DFT results

Crystal; Symmetry; Method; Result
ZrZn5 intermetallic; Cmmm, no. 65; r2SCAN meta-GGA; "electric field gradient Vzz at Zr 1.72 ×10²¹ V/m²; EFG asymmetry (Zr) 0.27; absolute value of eQV_zz/h at the zirconium nucleus 7.33 MHz; highest Zr NQR frequency 2.17 MHz"
rubidium silver mercury fluoride Rb2AgHgF6; Fm-3m, no. 225; HSE06 hybrid DFT; calculated direct band gap 1.05 eV